KTiOTe (space group #25) was studied in DFT-PBE, where its net magnetic moment μ equals 0.27 μB per atom.
RbKNi2F6 (space group P4/mmm) was studied in DFT-r2SCAN, where its computed k-mesh bandgap (can be wider than the actual bandgap, values under 0.1 eV given as 0) equals 3.13 eV.
A two-dimensional (2D) nanosheet of W2MoS6 (+4.8% uniaxial strain along a shortest lattice vector) was studied in DFT-PBEsol, where its computed energy gap equals 1.48 eV.
gamma-lithium orthophosphate was studied in DFT (LDA), where its conduction-band effective mass equals 0.64 m_0.
CdCoO3 (space group #123) (started as P4/mbm) was studied in PW91, where its net magnetic moment μ equals 0.47 μB per atom.
PbBaZr2O6 (space group P4/mmm) (+2% uniaxial strain along [100]) was studied in DFT-PBE, where its computed energy gap equals 3.28 eV.
ordered SrHf0.5Ti0.5O3 (space group #123) (+0.5% uniaxial strain along [100]) was studied in DFT-r2SCAN, where its cell parameter along the c axis equals 4.027 Å, its density equals 6.383 g cm⁻³, its avg. NN distance r_NN equals 2.146 Å, its smallest first-neighbour distance of oxygen equals 1.953 Å, its maximum first-shell bond length around oxygen equals 2.056 Å and its mean transverse normal strain equals -0.124 %.
Within WC, a two-dimensional (2D) nanosheet of ZrS2 (zirconium disulphide) (-0.75% uniaxial strain along a shortest lattice vector) is found to have a lowest zone-center optical phonon frequency (negative if imaginary) of 153.1 1/cm.
Within DFT-PBE, Co2NiSi3 (space group #164) (on the lattice of Co2NiAl3) is found to have an avg. NN distance r_NN of 2.449 Å and a Si-site bond length averaged over the 8 nearest neighbours of 2.487 Å.
Within DFT-PBEsol, Ba2ZrSnO6 (space group P4/mmm) is found to have a lowest zone-center optical phonon frequency (negative if imaginary) of 83.46 1/cm, an average ε_∞ of 4.768, a long-wavelength index of refraction (isotropic average) of 2.184 and an optical birefringence (extraordinary minus ordinary) of 0.006.
Within PBE+D3(BJ), Mg2ZnCl6 (space group #12) (on the lattice of Mg2CdCl6) is found to have a conduction-band effective mass of 0.54 m_0.
Within PBE0, AuBr (space group P42/ncm) is found to have a computed energy gap of 2.91 eV.